DFT results

Within DFT (r2SCAN), L12 InPt3 [Pm-3m] is found to have a wavenumber of the lowest-lying optical phonon at the Brillouin zone centre (negative if imaginary) of 98.67 cm^-1.